Computed values

## MoTiNH [R3m, #160], (11-20) slab, slab thickness = 7.4 Å
GGA-PBE results
electronic DOS in a window of about ±0.2 eV centered on the Fermi energy: 0.595 states/eV per atom

## TiSb2, (101) film, about 11 Å thick, with Pb for the outermost Sb
r²SCAN results
electronic DOS in a window of about ±0.2 eV centered on the Fermi energy: 0.562 states/eV per atom

## BaSrRh4Ge4 (barium strontium rhodium germanide) [C2/m, #12], (010) slab, slab thickness = 8.4 Å
r²SCAN results
electronic DOS in a window of about ±0.2 eV centered on the Fermi energy: 0.507 states/eV per atom

## Ba-Au compound BaAu2 [P6/mmm, #191], (11-20) slab, slab thickness = 12.0 Å
GGA-PBE results
remark: doubtful
electronic DOS in a window of about ±0.2 eV centered on the Fermi energy: 0.269 states/eV per atom

## Zr-Pt-Zn compound Zr4PtZn, (100)-oriented slab, ~11 Å thick ({001} of the parent tetragonal lattice), outermost Zr replaced by Ta
WC results
electronic DOS in a window of about ±0.2 eV centered on the Fermi energy: 1.218 states/eV per atom

## Ni-Zn-Al compound NiZnAl4 [I422, #97], (100) slab, slab thickness = 6.0 Å
GGA-PBEsol results
electronic DOS in a window of about ±0.2 eV centered on the Fermi energy: 0.427 states/eV per atom

## W2Mo [I4/mmm], (001) surface, 18.9 Å film
r²SCAN results
electronic DOS in a window of about ±0.2 eV centered on the Fermi energy: 0.741 states/eV per atom

## rutile VO2, (100) slab, slab thickness = 6.8 Å
GGA-PBEsol results
electronic DOS in a window of about ±0.2 eV centered on the Fermi energy: 0.427 states/eV per atom
spin polarisation of the electronic states near the Fermi level: 76.77 %
maximum local spin moment: 1.057 μ_B